DFT results

Formula & Case & Theory & Remark & Initial-state Zn 1s core-level binding energy shift relative to the Zn average in the defect-free film [eV] & ΔE_B(Zn 1s, initial state) with respect to the same site in the defect-free cell [eV] \\
\hline
amorphous Ga-Zn-O with Ga:Zn = 5:1 & Zn atom (bonded to 5 O; 3.35 Å from the defect) at interstitial H (charge -1; as H on metal; nearest metals Ga at 1.5 Å, Ga at 2.7 Å, Ga at 2.8 Å, Ga at 3.2 Å and Zn at 3.4 Å) & r2SCAN & not checked against measurements; a learned potential made the glass; usually not the lowest form at this charge; without the cell's charged background, about 0.2 eV higher per unit of positive charge; with the core hole its sign may differ & 0.25 & 0.07 \\
amorphous Ga-Zn-O with Ga:Zn = 1:5 & Zn atom (neighbours O at 1.96, 2.04, 2.10 and 2.30 Å; H at 1.68 Å; nearest metal Zn at 2.67 Å; 1.68 Å from the defect) at interstitial H (charge -1; as H on metal; nearest metals Zn at 1.7 Å, Zn at 1.8 Å, Zn at 2.8 Å, Zn at 3.3 Å and Zn at 3.4 Å) & r2SCAN & not checked against measurements; a learned potential made the glass; usually not the lowest form at this charge; without the cell's charged background, about 0.2 eV higher per unit of positive charge; with the core hole its sign may differ & -0.09 & -0.13 \\
amorphous In-Ga-Zn-O (In:Ga:Zn = 2:1:3) & Zn atom (bonded to 3 O; to 4 O without the defect; 2.11 Å from the defect) at an O vacancy (charge 0; the missing O was bonded to 2 In and 2 Zn; nearest metals In at 1.3 Å, Zn at 2.1 Å, In at 2.4 Å, Zn at 3.1 Å and Zn at 3.1 Å) & r2SCAN & not checked against measurements; a learned potential made the glass; with the core hole its sign may differ & 0.96 & 0.64 \\
amorphous Ga-Zn oxide (Ga:Zn = 1:2) & Zn atom (bonded to 4 O; 3.09 Å from the defect) at interstitial H (charge +1; as a hydroxyl; nearest metals Zn at 2.5 Å, Zn at 2.5 Å, Zn at 2.5 Å, Zn at 2.8 Å and Zn at 2.8 Å) & r2SCAN & not checked against measurements; a learned potential made the glass; without the cell's charged background, about 0.2 eV higher per unit of positive charge; with the core hole its sign may differ & 0.37 & 0.35 \\
amorphous In-Ga-Zn-O (In:Ga:Zn = 1:1:4) & Zn atom (bonded to 4 O; to 5 O without the defect; 2.07 Å from the defect) at an O vacancy with one H 3.4 Å away (charge -1; as H on metal; the missing O was bonded to 1 Ga and 2 Zn; the metals nearest to the vacant site are Zn at 1.6 Å, Zn at 1.7 Å, Zn at 2.1 Å, Zn at 2.2 Å and Zn at 3.3 Å) & r2SCAN & not checked against measurements; a learned potential made the glass; it may ionize in a larger cell; metals trap two of the electrons, and in HSE06 such forms are almost never as stable as charge +1; includes a lasting rearrangement of the glass; without the cell's charged background, about 0.2 eV higher per unit of positive charge; with the core hole its sign may differ & 0.28 & 0.81 \\
amorphous In-Zn-O with In:Zn = 1:3 & Zn atom (bonded to 4 O; 3.46 Å from the defect) at an O vacancy with one H 2.1 Å away (charge -1; as H on metal; the missing O was bonded to 2 In and 2 Zn; the metals nearest to the vacant site are Zn at 1.7 Å, In at 2.0 Å, Zn at 2.3 Å, In at 2.6 Å and Zn at 2.6 Å) & r2SCAN & not checked against measurements; a learned potential made the glass; it may ionize in a larger cell; metals trap two of the electrons, and in HSE06 such forms are almost never as stable as charge +1; without the cell's charged background, about 0.2 eV higher per unit of positive charge; with the core hole its sign may differ & -0.19 & 0.01 \\
amorphous In-Zn-O with In:Zn = 1:5 & Zn atom (bonded to 4 O; 3.84 Å from the defect) at interstitial H (charge -1; as a hydroxyl; nearest metals Zn at 2.4 Å, Zn at 2.6 Å, Zn at 2.7 Å, Zn at 2.9 Å and Zn at 3.0 Å) & r2SCAN & not checked against measurements; a learned potential made the glass; it may ionize in a larger cell; metals trap two of the electrons, and in HSE06 such forms are almost never as stable as charge +1; without the cell's charged background, about 0.2 eV higher per unit of positive charge; with the core hole its sign may differ & -0.27 & -0.10 \\
amorphous In-Ga-Zn-O (In:Ga:Zn = 1:3:6) & Zn atom (bonded to 4 O; 3.81 Å from the defect) at interstitial H (charge -1; as a hydroxyl; nearest metals Zn at 2.4 Å, Ga at 2.4 Å, Ga at 2.6 Å, Ga at 2.8 Å and Zn at 3.1 Å) & r2SCAN & not checked against measurements; a learned potential made the glass; metals trap two of the electrons, and in HSE06 such forms are almost never as stable as charge +1; without the cell's charged background, about 0.2 eV higher per unit of positive charge; with the core hole its sign may differ & -0.14 & 0.13 \\